At the HSE06 level, O interstitial near the amorphous SiO2/amorphous InGaZnO4 interface (6.2 Å inside amorphous InGaZnO4 from interface 2, coordinated by 1 In, 1 O and 1 Zn in the +2 charge state and by 2 Ga, 1 In and 1 Zn in the -2 state) (remark: one site in one model; the defect moves or rebonds away from this site; this method missed its lab check) shows an effective correlation energy U for defect charge q = 0 of 1.32 eV. According to HSE06 (relaxed in HSE06), interstitial O in amorphous In2O3 (at a site where it rests at charge 0 as a peroxide ion, with O bonded to In at 2.24 Å, In at 2.37 Å, In at 2.47 Å, and O bonded to In at 2.28 Å, In at 2.29 Å, In at 2.31 Å) (remark: a learned potential made the glass; not checked against measurements, and a related check on crystals missed; one site in one model) has an effective electron–electron correlation energy U of -0.62 eV. According to HSE06 (relaxed in HSE06), an interstitial O2 molecule in amorphous In-Ga oxide (In:Ga = 1:1) (at a site beside a void where it rests at charge 0 as a triplet O2 molecule, with O bonded to In at 2.43 Å, and O bonded to In at 2.42 Å) (remark: a learned potential made the glass; not checked against measurements, and a related check on crystals missed; one site in one model) has an effective electron–electron correlation energy U of 0.74 eV. At the TASK level, a Si vacancy near the interface of SiO2 on the polar faces of 4H-SiC (model 4) (3.8 Å into the 4H-SiC from interface 2, the C face, (000-1), of 4H-SiC against SiO2, at a site bonded to 4 C) (remark: one site in one model; the same calculation in HSE06 missed its lab check) shows an effective correlation energy U for defect charge q = -2 of 0.52 eV and an effective correlation energy U for defect charge q = -3 of 0.51 eV. According to r²SCAN, oxygen interstitial close to the SiO2/Si3N4 interface (d = 1.9 Å from interface 1 into a-SiO2, bonding: 2 Si (q = +2), 2 Si (q = -2)) (remark: one site in one model; includes a wider rearrangement of the stack; the defect moves or rebonds away from this site; the same calculation in HSE06 missed its lab check) has an effective correlation energy U for defect charge q = -1 of -2.08 eV. At the r²SCAN level, one N atom replacing one O atom in amorphous In-Zn oxide (In:Zn atomic ratio 1:3) (O site originally coordinated by three Zn at 1.95, 1.98 and 2.01 Å and one In at 2.22 Å) (remark: a learned potential made the glass; not checked against measurements, and a related check on crystals missed; a single hole may be bound too weakly; one site in one model; the holes would rather be in the valence band) shows an effective electron–electron correlation energy U of 0.33 eV. According to HISS, an O vacancy near the interface of SiO2 on Si(001) under 1.5% biaxial tension (d = 2.7 Å from interface 1 into a-SiO2, local coordination 2 × Si) (remark: one site in one model; not converged with the cell's size; the same calculation in HSE06 missed its lab check) has an effective correlation energy U for defect charge q = +1 of -2.96 eV. According to DD-PBE0, N_O in low-density a-InGaZnO4 (4.75 g/cm³) (O site with Ga–O = 1.82 Å and In–O = 2.06, 2.11 Å before defect formation) (remark: a learned potential made the glass; not checked against measurements, and a related check on crystals missed; a single hole may be bound too weakly; one site in one model) has an effective electron–electron correlation energy U of 0.79 eV. According to HSE06, interstitial O in a non-crystalline In-Ga-Zn mixed oxide (In:Ga:Zn = 1:3:6 by moles of metal) (site optimized at q = 0 to a peroxide unit, with Zn neighbors 1.96 and 1.98 Å from one O and 2.01 and 2.07 Å from the other) (remark: a learned potential made the glass; not checked against measurements, and a related check on crystals missed; a single hole may be bound too weakly; one site in one model; includes a lasting rearrangement of the glass) has an effective electron–electron correlation energy U of -0.60 eV. At the HSE06 level, near-interfacial V_O in an amorphous ZrO2/Al2O3 bilayer, both layers amorphous (d = 4.2 Å from interface 1 into a-ZrO2, local coordination 3 × Zr) (remark: one site in one model; this method missed its lab check) shows an effective correlation energy U for defect charge q = 0 of 0.41 eV and an effective correlation energy U for defect charge q = -1 of 0.08 eV. According to TASK, a Ga vacancy near the interface of Al2O3 on GaN(0001) (depth 4.2 Å in GaN, interface 2 = N-polar (000-1) GaN meeting Al2O3, 4 N nearest neighbours) (remark: one site in one model; the defect moves or rebonds away from this site; includes a wider rearrangement of the stack; not converged with the cell's size; an unsure charge correction; the same calculation in HSE06 missed its lab check) has an effective correlation energy U for defect charge q = +3 of 1.20 eV. According to HISS, interstitial O near the interface of amorphous Al2O3 on amorphous InGaZnO4 (3.9 Å into the amorphous InGaZnO4 from interface 1, bonded to 1 Ga + 2 O at charge +2, bonded to 1 Ga + 2 In at charge -2) (remark: one site in one model; the same calculation in HSE06 missed its lab check) has an effective correlation energy U for defect charge q = -1 of 0.26 eV.